Computed values

## H–Si(100)(2×1) with one Si–H bond per dimer atom, band of the bend of SiH bonded to three Si (2 modes per cell) at the reacting site before the step Si-H* + SiMe3(NMe2) → Si-SiMe3* + HNMe2, A_cell = 1.2 nm²
r2SCAN+rVV10 results
harmonic wavenumber of the band's lowest mode: 613 cm-1
harmonic wavenumber of the band's highest mode: 621 cm-1